Calculated properties

formula  space group  case  functional  remark  result
Zn2SnGeO6  C2/m  -  rigid-ion Morse (force field)  -  bulk modulus 155 GPa
(100) TaAsP surface  C2/m  15.9 Å thick  PBE  doubtful: it includes the strain energy of another functional's geometry  surface energy 1.58 J/m²
In2PAs  R3m  -  HSE06  -  calculated band gap 0.59 eV
Ga4Sb3P  P-43m  -  LAK  -  formation energy -0.30 eV per atom
(10-10) 4H-carborundum surface  -  H-terminated 8.0 Å slab  PBEsol  -  surface energy relative to the bulk and H2 molecules -0.029 J/m²
TaTiCN  P4/mmm  neutral C-on-N antisite, 32-atom cell  PBE  -  density of states within about 0.4 eV of the Fermi level 0.350 states/eV per atom
rhombohedral antimony tritelluride  R-3m  I substituting for Te (3-fold site), substituted fraction x = 1/21  r2SCAN+D3(BJ)  doubtful: the k-mesh, or the interpolation on it, may be too coarse  lattice constant c 30.84 Å
Ge3SiO8  C2  Sb substituting for Ge (site 2 of 2), substituted fraction x = 1/6  PBEsol+D3(BJ)  -  calculated widest gap near the Fermi level 1.919 eV; calculated gap between filled and empty levels 0.374 eV
(100) In2AlP2Sb surface  Imm2  10.5 Å thick  PBEsol  -  surface energy 0.59 J/m²
Ru2RhPt  P3m1  Co substituting for Ru (next to 3 Pt and 9 Ru), 6.25% Co  PBEsol  -  density of states within about 0.4 eV of the Fermi level 1.237 states/eV per atom
In2Ga2SSe3  P3m1  Cl substituting for S, 1 in 4  PBE+D3  doubtful: the moment doesn't fit the electron count, so bands are partly filled on this k-mesh  net spin moment of the cell 0.556 μB; largest spin moment on one atom 0.042 μB
Fe2CoPt  Immm  (010) surface, 6.4 Å film  LDA  doubtful: it includes the strain energy of another functional's geometry  surface energy 2.41 J/m²